DFT results

We ran HSE on tetragonal MgHfN2 (I41/amd) and found that its lattice thermal conductivity along the a axis at room temperature from the Boltzmann transport equation with HSE06 is 16.06 W m-1 K-1, its κ_ph,b (300 K, HSE06 BTE) is 16.06 W m-1 K-1, its lattice thermal cond. κ_latt ∥ c (T = 300 K, HSE06, Boltzmann eq.) is 13.86 W m-1 K-1, its thermal-conductivity-weighted median phonon mean free path at room temperature from HSE06 BTE calculations is 238.1 nm, its directionally averaged lattice thermal conductivity κ_L of the isotopically pure crystal at room temperature from the HSE06 phonon BTE is 15.60 W m-1 K-1 and its four-phonon scattering fraction for heat-carrying phonons at room temperature (BTE, HSE06) is 10.5 %.

We ran HSE on hexagonal Ho3CuGeS7 (P63) and found that its lattice thermal conductivity along the a axis at room temperature from the Boltzmann transport equation with HSE06 is 1.71 W m-1 K-1, its κ_ph,b (300 K, HSE06 BTE) is 1.71 W m-1 K-1, its lattice thermal cond. κ_latt ∥ c (T = 300 K, HSE06, Boltzmann eq.) is 2.01 W m-1 K-1, its thermal-conductivity-weighted median phonon mean free path at room temperature from HSE06 BTE calculations is 37.5 nm, its directionally averaged lattice thermal conductivity κ_L of the isotopically pure crystal at room temperature from the HSE06 phonon BTE is 1.83 W m-1 K-1 and its four-phonon scattering fraction for heat-carrying phonons at room temperature (BTE, HSE06) is 6.6 %.